Computed values

## Sn<sub>4</sub>Ti<sub>6</sub>Hf [R-3m], (01-12) facet, outermost layer Sn, subsurface 2 Ti
r²SCAN results
tensile surface stress averaged over directions: 2.3 N/m

## ThTeSeI<sub>2</sub> [C2/m]
r²SCAN+rVV10 results
energy above hull: 60 meV/atom
cohesive energy: 4.14 eV/atom
density: 5.99 g/cm³
formation energy with spin-orbit coupling: -1.242 eV/atom

## GeAs2-type SiP<sub>2</sub>, As<sub>P</sub> center, Wyckoff position 4h (0.11, 0.61, 0.5), at the chemical potential limit most favourable to the defect
r²SCAN+rVV10 with HSE06 band edges results
remark: Its formation energy is below zero at every Fermi level, so either the crystal takes up this defect in bulk, or a competing phase that would limit it isn't listed
formation energy with Fermi level in mid gap: -0.13 eV

## Ti2GeSi3 [C2221], dilute Sb solute
r²SCAN results
remark: it replaces Ge
heat of solution at saturation: 0.72 eV
change of volume: 7.2 Å³ per solute atom